Calculations on cubic SrTiO3 (Pm-3m) with Ta on 3.7% of the Ti sites (6.2×10²⁰ cm⁻³) (periodic array of neutral dopants, at the undoped r2SCAN lattice, no spin-orbit coupling) with LAK on r2SCAN geometries (remark: the same calculation in HSE06 missed its lab check; forms that distort the whole host were lower) yield an optical effective mass (undoped host with as many electrons in rigid bands) of 0.748 m_e and a unscreened plasma energy (undoped host with as many electrons in rigid bands) of 1.07 eV.

With DFT-r2SCAN, we obtain for BAs (F-43m) with Te on 6.25% of the As sites (2.3×10²¹ cm⁻³) (periodic array of neutral dopants, at the undoped r2SCAN lattice, no spin-orbit coupling) (remark: the same calculation in HSE06 missed its lab check) an optical effective mass (undoped host with as many electrons in rigid bands) of 0.404 m_e and a unscreened plasma energy (undoped host with as many electrons in rigid bands) of 2.79 eV.

With TASK on r2SCAN geometries, we obtain for diamond (space group Fd-3m) doped with 3.12 at.% substitutional arsenic on carbon sites (5.5×10²¹ atoms/cm³) (periodic dopants in charge state q = 0, undoped lattice parameters from r2SCAN, w/o SOC) (remark: the same calculation in HSE06 missed its lab check) an optical effective mass (undoped host with as many electrons in rigid bands) of 0.436 m_e and a unscreened plasma energy (undoped host with as many electrons in rigid bands) of 4.19 eV.

Calculations on crystalline BP (F-43m) containing 3.12 S_P impurities per hundred P sites (1.3×10²¹ cm⁻³) (periodic dopants in charge state q = 0, undoped lattice parameters from r2SCAN, w/o SOC) with HSE06 on r2SCAN geometries (remark: this method missed its lab check) yield an optical effective mass (undoped host with as many electrons in rigid bands) of 0.410 m_e and a unscreened plasma energy (undoped host with as many electrons in rigid bands) of 2.12 eV.

With LAK on r2SCAN geometries, we obtain for Si3Ge (P-4m2) with As on 0.521% of the Si sites (1.9×10²⁰ cm⁻³) (ordered alloy, periodic array of neutral dopants, site beside 2 Si and 2 Ge, at the undoped r2SCAN lattice, site symmetry mm2, no spin-orbit coupling) (remark: the same calculation in HSE06 missed its lab check; another form is close in energy, and other methods may prefer it) an optical effective mass (undoped host with as many electrons in rigid bands) of 0.443 m_e and a unscreened plasma energy (undoped host with as many electrons in rigid bands) of 0.766 eV.

Calculations on AlP (F-43m) with Sn replacing 3.12% of the Al atoms (7.6×10²⁰ cm⁻³) (periodic dopants in charge state q = 0, undoped lattice parameters from r2SCAN, w/o SOC) with TASK on r2SCAN geometries (remark: the same calculation in HSE06 missed its lab check) yield an optical effective mass (undoped host with as many electrons in rigid bands) of 0.405 m_e and a unscreened plasma energy (undoped host with as many electrons in rigid bands) of 1.61 eV.

With HSE06 on r2SCAN geometries, we obtain for cubic BN (F-43m) with a 6.25% Se fraction on the N sublattice (5.3×10²¹ cm⁻³) (periodic dopants in charge state q = 0, undoped lattice parameters from r2SCAN, w/o SOC) (remark: this method missed its lab check) an optical effective mass (undoped host with as many electrons in rigid bands) of 0.468 m_e and a unscreened plasma energy (undoped host with as many electrons in rigid bands) of 3.96 eV.

With DFT-r2SCAN, we obtain for GaP (F-43m) with Si replacing 1.56% of the Ga atoms (3.9×10²⁰ cm⁻³) (periodic dopants in charge state q = 0, undoped lattice parameters from r2SCAN, w/o SOC) (remark: the same calculation in HSE06 missed its lab check; the sampled k-points may miss some valleys) an optical effective mass (undoped host with as many electrons in jellium) of 0.396 m_e and a unscreened plasma energy (undoped host with as many electrons in jellium) of 1.16 eV.

With LAK on r2SCAN geometries, we obtain for P-4m2 Si3Ge with 7.5×10²⁰ Zn atoms/cm³ occupying 6.25% of the Ge positions (neutral dopants arranged periodically in an ordered alloy, fixed undoped r2SCAN cell, without spin-orbit interaction) (remark: the same calculation in HSE06 missed its lab check) an optical effective mass (undoped host with as many holes in rigid bands) of 0.389 m_e and a unscreened plasma energy (undoped host with as many holes in rigid bands) of 2.31 eV.

Calculations on α-Ga2O3 (R-3c) containing 2.6×10²¹ cm⁻³ substitutional Ta on Ga sites (6.25% site fraction) (periodic dopants in charge state q = 0, undoped lattice parameters from r2SCAN, w/o SOC) with LAK on r2SCAN geometries (remark: the same calculation in HSE06 missed its lab check; dopant states pin the Fermi level, so the carrier count is an estimate) yield an optical effective mass (undoped host with as many electrons in rigid bands) of 0.362 m_e and a unscreened plasma energy (undoped host with as many electrons in rigid bands) of 1.40 eV.

Calculations on BP (F-43m) with Ge replacing 1.56% of the B atoms (6.7×10²⁰ cm⁻³) (periodic dopants in charge state q = 0, undoped lattice parameters from r2SCAN, w/o SOC) with LAK on r2SCAN geometries (remark: the same calculation in HSE06 missed its lab check) yield an optical effective mass (undoped host with as many electrons in rigid bands) of 0.378 m_e and a unscreened plasma energy (undoped host with as many electrons in rigid bands) of 1.56 eV.

Calculations on GaP (F-43m) with Sn replacing 3.12% of the Ga atoms (7.7×10²⁰ cm⁻³) (periodic dopants in charge state q = 0, undoped lattice parameters from r2SCAN, w/o SOC) with DFT-r2SCAN (remark: the same calculation in HSE06 missed its lab check; the sampled k-points may miss some valleys) yield an optical effective mass (undoped host with as many electrons in jellium) of 0.419 m_e and a unscreened plasma energy (undoped host with as many electrons in jellium) of 1.59 eV.

With LAK on r2SCAN geometries, we obtain for P-4m2 Si3Ge with 1.9×10²⁰ Sb atoms/cm³ occupying 1.56% of the Ge positions (neutral dopants arranged periodically in an ordered alloy, fixed undoped r2SCAN cell, without spin-orbit interaction) (remark: the same calculation in HSE06 missed its lab check) an optical effective mass (undoped host with as many electrons in rigid bands) of 0.443 m_e and a unscreened plasma energy (undoped host with as many electrons in rigid bands) of 0.766 eV.

With TASK on r2SCAN geometries, we obtain for BP (F-43m) with Sn on 6.25% of the B sites (2.7×10²¹ cm⁻³) (periodic array of neutral dopants, at the undoped r2SCAN lattice, no spin-orbit coupling) (remark: the same calculation in HSE06 missed its lab check) an optical effective mass (undoped host with as many electrons in rigid bands) of 0.418 m_e and a unscreened plasma energy (undoped host with as many electrons in rigid bands) of 2.97 eV.

With TASK on r2SCAN geometries, we obtain for GaP (F-43m) with Si replacing 1.56% of the P atoms (3.9×10²⁰ cm⁻³) (periodic dopants in charge state q = 0, undoped lattice parameters from r2SCAN, w/o SOC) (remark: the same calculation in HSE06 missed its lab check) an optical effective mass (undoped host with as many holes in rigid bands) of 0.423 m_e and a unscreened plasma energy (undoped host with as many holes in rigid bands) of 1.12 eV.

Calculations on BAs (F-43m) with Mg on 6.25% of the B sites (2.3×10²¹ cm⁻³) (periodic array of neutral dopants, at the undoped r2SCAN lattice, no spin-orbit coupling) with TASK on r2SCAN geometries (remark: the same calculation in HSE06 missed its lab check) yield an optical effective mass (undoped host with as many holes in rigid bands) of 0.342 m_e and a unscreened plasma energy (undoped host with as many holes in rigid bands) of 3.03 eV.